compound & case & method & remark & mean ICOHP per Br-Zr bond, added Br with 2 Zr neighbors [eV] & mean Br-Zr bond order (ICOBI) for added Br bonded to 2 Zr \\
\hline
Br-covered ZrN(100) at a coverage of 7.2 Br atoms/nm², starting from the clean surface & 0.84 nm² cell & r2SCAN+rVV10 & from a provisional projection & -2.68 & 0.51 \\